Simulation summary

V$_2$O$_5$(001) [P2$_1$/m] with an InN(0001)A [P6$_3$mc] overlayer / r²SCAN+rVV10 / work of separation: 1.49 J/m² / shortest distance across: 1.39 Å
Pm-3m Sc3InN(110) on I-42d AgInTe2(110) / r²SCAN+rVV10 (remark: this method failed a lab check: work of separation) / work of separation: 1.98 J/m²